Calculated properties

1. CoAgAl [P3m1], (11-20) slab, 7.0 Å film: PBEsol net magnetic moment 0.48 μB/atom
2. Ti2CN [P4/mmm]: PBEsol lattice constant a 3.003 Å, lattice constant c 4.251 Å
3. zirconium orthosilicate [I-4m2], (100) slab, 7.4 Å film: PBE surface energy 0.61 J/m2
4. Li6SbAsO8 [P2], V_O^0 center (next to 1 As), 32-atom cell, from the pure elements: PBE+D3(BJ) (remark: doubtful: it includes the strain energy of another functional's geometry) formation energy 3.23 eV